Task: estimate the DFT (r2SCAN) result for Hf2GeAs [P4/mmm, no. 123].
Answer: elastic stiffness C11 222 GPa, elastic stiffness C12 127 GPa, elastic stiffness C13 37.9 GPa, elastic stiffness C33 313 GPa, elastic stiffness C44 49.8 GPa and elastic stiffness C66 136 GPa

Task: estimate the DFT (r2SCAN) result for Sr2MgIn [P4/mmm].
Answer: electronic density of states at the Fermi level N(E_F) 0.45 per eV per atom